- ZnTaO3 (P-1): r2SCAN meta-GGA energy of formation -2.39 eV per atom
- Al8As6S3 (Cmc2_1): r2SCAN+rVV10 energy of formation -0.77 eV per atom
- BiNb11Te16 (Pm): r2SCAN meta-GGA energy of formation -0.47 eV per atom
- Sc6MoO12 (R-3): r2SCAN meta-GGA energy of formation -3.49 eV per atom
- K2Si2O5 (I4/m): r2SCAN meta-GGA energy of formation -2.71 eV per atom [measured: K2Si2O5 (monoclinic, Cc): formation enthalpy -2508.7 kJ/mol, or -2.889 eV/atom (298 K)]
- Na2Sr3LaCuZn4Si5 (R3m): r2SCAN+rVV10 energy of formation -0.43 eV per atom
- InHfF5 (Cmcm): HSEsol energy of formation -3.30 eV per atom
- TiPd3Cu2 (P-3m1): r2SCAN meta-GGA energy of formation -0.39 eV per atom